Within HSE06-D3//r2SCAN+rVV10, WCl5 adsorbed on OH-terminated amorphous InGaZnO4 (6.9 OH nm⁻²) (adsorbed as the whole molecule, 0.86 per square nanometre) (remark: not checked against measurements; one small patch, and a learned potential made the glass; the surface is metastable, as it has a lower form; a bond of the surface opens) is found to have a ΔE_ads (negative means binding) of -3.49 eV.
Interstitial N in Pb2ZrTiO6 [R3m] was studied in DD-RSH-CAM (remark: a lower state may be missing; the guest may have taken a host atom's site; this method missed its lab check), where its transition level (-1/-3) above Ev equals 2.92 eV and its transition level (-1/-3) below Ec equals 1.47 eV.
Within LAK on r2SCAN geometries, an O atom (bonded to 4 Zn at 1.88 to 2.00 Å) in amorphous oxide with a metal composition of In:Ga:Zn = 1:3:6 (defect-free, melt-quenched sample 4) (remark: such values missed their lab check; a learned potential made the glass) is found to have a ¹⁷O quadrupolar coupling constant C_Q of -2.11 MHz.
polar Pca2₁ Hf0.25Zr0.75O2 containing Gd on 12.5% of cation sites together with compensating O-site vacancies on 3.12% of O sites (zero stress, one Zr21Hf7Gd4O62 special quasirandom structure (SQS)) was studied in r2SCAN+rVV10 (remark: the polar phase is strongly distorted; a more distorted form of the stress-free polar phase is lower), where its density equals 7.203 g/cm3 and its effective frequency of the polar phonons equals 260 cm^-1.
an m-ZrO2 (010) slab in vacuum (P21/c, 5 cation layers) (uncovered surfaces) was studied in r2SCAN+rVV10 (remark: not checked against measurements; it may have no barrier to the lower form; only metastable), where its ⟨M–O⟩ bond length of 2-coordinated O at the lower-vacuum-level termination equals 1.98 Å, its avg. O Bader charge (bound to 2 cations, lower-E_vac face) equals -1.22 e, its ⟨M–O⟩ bond length of 3-coordinated O at the lower-vacuum-level termination equals 2.19 Å and its avg. O Bader charge (bound to 3 cations, lower-E_vac face) equals -1.37 e.
The band of the antisymmetric Si-O stretch of OH bonded to Si (mixed with the motion of the slab's own bonds; one mode per cell) on amorphous SiO2 with 2.1 OSiMe3/nm² and 2.1 OH/nm² (slab model with a cell area of 1.5 nm²) was studied in PBEsol (remark: such values missed their lab check in r2SCAN+rVV10; one small patch, and a learned potential made the glass), where its wave number (harmonic) equals 1043 cm^-1.
Within r2SCAN+rVV10, a free film of layered hexagonal (P63/mmc) AlN (bare, from bulk and surface energies alone) (remark: this method missed its lab check; rough under about 2 nm) is found to have a thickness below which it is more stable than the wurtzite (P63mc) phase (at that phase's density) of 1.8 nm.
Within HSE06, Ge dangling-bond defect of the Ge_2O≡Ge type near the interface of GeO2 on Ge(001) (0.9 Å into the Ge from interface 1, total charge 0, reaction: Ge-H → H in one of that atom's back bonds) (remark: one path at one site in one model; the bonds that change differ from those named; not checked against measurements) is found to have a forward energy barrier of 1.40 eV, a reverse activation energy of 0.61 eV and a reaction energy of 0.78 eV.
Within r2SCAN+rVV10, tetragonal (P42/nmc) Hf0.5Zr0.5O2 with Si on 6.25% of the cation sites (stress-free, one quasi-random Hf15Zr15Si2O64 cell) (remark: this method missed its lab check; the tetragonal cell is distorted, and is tetragonal only on average; the cell is held, and may deform if free; functionals disagree widely) is found to have a mean static k value at fixed strain of 53.0, a smallest eigenvalue of the static εr tensor at zero strain change of 19.6, an intermediate principal component of the static permittivity tensor (clamped) of 48.2 and a maximum principal value of the clamped static dielectric tensor (constant strain) of 91.1.
Within binary-encounter-Bethe (BEB) theory on Hartree-Fock orbitals with an ωB97M-V threshold, gaseous SnBrI2 (name: bromodiiodotin) (remark: not checked against measurements) is found to have a maximum total ionisation cross section by electron impact of 17.9 Å² and an electron energy E_max at peak ionization cross section of 55 eV.
Within LAK on r2SCAN geometries, an O atom (bonded to 2 In and 1 Zn; 2.79 Å from the defect) at an O vacancy (charge +2; the missing O was bonded to 3 In; nearest metals In at 2.1 Å, In at 2.2 Å, In at 2.3 Å, In at 3.2 Å and In at 3.3 Å) in amorphous oxide with a metal composition of In:Ga:Zn = 3:1:1 (remark: such values missed their lab check; a learned potential made the glass) is found to have a ¹⁷O quadrupolar coupling constant C_Q of -5.07 MHz.
Within PBEsol ΔSCF on r2SCAN+rVV10 geometries, a C atom (bonded to 3 F and C; one of 2 alike) of intact adsorbed hexafluoroacetylacetone (enol) on adsorbate-free Cu (111) facet (adsorbed at a surface density of 1.14 × 10¹⁴ per cm²) (remark: not checked against measurements) is found to have a core-level C 1s binding-energy shift (relative to C bonded to 3 F and C in gaseous Hhfac, 1.34, 1.34, 1.34 and 1.52 Å from its heavy neighbours, after adding the adsorbate-free surface's work function) of -2.92 eV.
Ru_i in monoclinic HfO2 [P2_1/c, no. 14] (net magnetization 2 μB (q = +2), 1 μB (q = +1)) was studied in DD-r2SCAN (remark: the spin is unsure; the host also self-traps holes; such values missed their lab check), where its classical (Franck-Condon) emission energy for radiative hole capture at charge +1 equals 2.29 eV and its vertical photoionization energy for hole emission from charge state +2 equals 4.10 eV.
Pd_C in 3C-SiC [F-43m, no. 216] was studied in DD-RSH-CAM, where its zero-phonon line (ZPL) for hole capture at q = +1 equals 1.83 eV, its relaxation energy for hole capture in charge state +1 equals 0.48 eV, its mean phonon energy of the q → q + 1 hole-capture transition with q = +1 equals 59 meV, its classical barrier height Eb for nonradiative h⁺ capture at q = +1 equals 0.94 eV, its luminescence band maximum for radiative capture of a hole by the defect with charge +1 equals 1.35 eV and its FWHM at room temperature of the luminescence from hole capture by a centre of charge +1 equals 0.44 eV.
Within HISS, the N_O defect in a-In-Ga-Zn-O with a cation ratio of In:Ga:Zn = 4:2:3 (on O site, pre-defect bond distances to Ga/Zn/In = 1.80/1.89/2.14 Å) (remark: a learned potential made the glass; not checked against measurements, and a related check on crystals missed; one site in one model) is found to have a transition level (+1/-1) below Ec of 1.36 eV and a transition level (+1/-1) above Ev of 1.83 eV.
Within rev-vdW-DF2 on r2SCAN+rVV10 geometries, the reaction Si-O + H2O → Si-OH + H-O of one molecule with one Si-O bond in B-doped silica glass with B/Si = 4/15 (simulated as Si30B8O72) (one bond chosen as representative, 1.63 Å long, coordination 4 O at the attacked Si and 2 Si at the leaving O, angle at that O 140°) (remark: not checked against measurements; the glass is a bond-switching model) is found to have an energy of the molecular precursor state relative to the gas-phase molecule plus the empty glass of -0.41 eV.